DFT results

crystal & space group & case & functional & remark & result \\
\hline
Mo8Cr & I4/mmm & - & r2SCAN & - & density of states within about 0.4 eV of the Fermi level 0.630 states/eV per atom \\
tetragonal NiCo5Cr2 & I4/mmm, no. 139 & - & r2SCAN & doubtful & energy of formation 0.24 eV per atom \\
La2FeAlO6 & I4/m & - & PBEsol & not the ground state & largest spin moment on one atom 3.872 μB \\
monoclinic Zn2Au2Pd5 & C2/m, no. 12 & (001) facet, 11.3 Å thick layer & r2SCAN & - & surface energy 1.42 J/m² \\
Al2GaNiPd2Hf3 & - & (010) slab, thickness ≈ 12 Å, indexed as {10-10} in the underlying hexagonal cell, Cu substituted for the outermost Pd & optB88-vdW & - & work function 4.24 eV \\
tetragonal AlCuIrRu & P4mm, no. 99 & (110) facet, 4.0 Å thick layer & vdW-DF3-opt1 & - & work function 5.10 eV \\
L10 IrV & - & Rh_Ir, sublattice concentration 1/16 & r2SCAN+D3(BJ)-ATM & - & density of states within about 0.4 eV of the Fermi level 1.002 states/eV per atom \\
SrPt4Ga2 & P42/mnm & (001) surface, 6.0 Å film & HSE06 & doubtful: it includes the strain energy of another functional's geometry & surface energy 1.49 J/m² \\
Sc5InN6 & P2/m & Al substituting for Sc (site 3 of 3), 1 in 10 & PET-OMat-S (machine-learned potential) & - & substitution energy 2.18 eV \\
cubic CaBa7 & Fm-3m, no. 225 & Li_Ca, sublattice concentration 1/4 & r2SCAN & - & density of states within about 0.4 eV of the Fermi level 1.660 states/eV per atom \\
monoclinic Cd4Mg2S2TeSe3 & C2, no. 5 & - & PBEsol & - & energy of formation -0.68 eV per atom \\
YbZnPb & P63mc & (10-10) surface, 8.1 Å film & PBEsol & - & surface energy 1.08 J/m² \\
tetragonal Ni2PdFe2Mn & P4mm, no. 99 & - & MACE-MPA-0 (machine-learned potential) & - & shear modulus (Hill average) 60.45 GPa; Young's modulus (Hill average) 158.2 GPa; elastic constant C11 215.7 GPa; elastic constant C12 47.05 GPa; elastic constant C13 141.5 GPa; elastic constant C33 220.4 GPa \\
orthorhombic Ti2WO6 & C222, no. 21 & Sc_W, sublattice concentration 1/4 & PBEsol & - & substitution energy -6.12 eV \\
cubic PdBaGe & P213, no. 198 & (001) facet, 10.1 Å thick layer & HISS & - & calculated band gap 0.00 eV \\
Ti3MoAl2 & P-3m1 & (10-10) surface, 11.6 Å film & r2SCAN & - & work function 3.98 eV \\